Formula  Case  Functional  Remark  Energy of the transition state relative to the neutral site alone and a free H atom [eV]
non-defect Si-O bond near the interface of a-SiO<sub>2</sub> covered by a-HfO<sub>2</sub>  1.3 Å into the amorphous SiO2 from interface 1, total charge 0, reaction: Si-O + a free H atom → Si• + H-O  r2SCAN+rVV10  one path at one site in one model; the bonds that change differ from those named; the path may cross electronic states; an end point may not be fully relaxed; more than one step, with one saddle converged; not checked against measurements  1.83